Calculations on CH3OH adsorbed on Ru(0001) precovered with 5.9 CH3 per nm² (1.02 nm² cell) with RPBE//rev-vdW-DF2 (remark: the same calculation in rev-vdW-DF2 missed its lab check on clean surfaces) yield a binding energy to the surface (negative if bound) of 0.23 eV and an E$_{ads}$ − E$_{ads}$(clean surface), positive if weaker of 0.36 eV.
With RPBE//rev-vdW-DF2, we obtain for Zn(C2H5)2 adsorbed on Ir(111) precovered with 3.1 acac per nm² (1.61 nm² cell, acac: acetylacetonate) (remark: the same calculation in rev-vdW-DF2 missed its lab check on clean surfaces; it may split as it lands; the layer has a lower arrangement that the search missed; the search may have missed a lower arrangement of the layer) a binding energy to the surface (negative if bound) of 0.23 eV.